Calculated properties

According to r²SCAN, tin(IV) oxide (P4_2/mnm) (rutile type, shear system (110)[001], other stress components held at zero) has a length of the most stretched Sn–O bond at 0% shear strain of 2.060 angstrom, a length of the most stretched Sn–O bond at 1.4% shear strain of 2.061 angstrom, a length of the most stretched Sn–O bond at 3.5% shear strain of 2.063 angstrom, a length of the most stretched Sn–O bond at 7% shear strain of 2.069 angstrom, a length of the most stretched Sn–O bond at 10.5% shear strain of 2.081 angstrom and a length of the most stretched Sn–O bond at 14% shear strain of 2.097 angstrom.